{"compound": "amorphous In-Zn-O with In:Zn = 1:1", "system": "O atom (bonded to 4 In; 3.31 Å from the defect) at interstitial H (charge -1; as a hydroxyl; nearest metals In at 2.3 Å, In at 2.7 Å, Zn at 2.8 Å, In at 2.8 Å and Zn at 3.0 Å)", "method": "LAK on r2SCAN geometries", "remark": "such values missed their lab check; a learned potential made the glass; it may ionize in a larger cell; metals trap two of the electrons, and in HSE06 such forms are almost never as stable as charge +1; includes a lasting rearrangement of the glass", "¹⁷O quadrupole coupling C_Q (eQV_zz/h) [MHz]": -1.35}
{"compound": "amorphous In-Zn-O with In:Zn = 1:3", "system": "O atom (bonded to 4 Zn at 1.93 to 2.04 Å), pristine, quenched model 4", "method": "r2SCAN", "remark": "such values missed their lab check; a learned potential made the glass; the sign means little, as η is near 1", "¹⁷O quadrupole coupling C_Q (eQV_zz/h) [MHz]": 1.47, "electric field gradient asymmetry parameter": 0.90}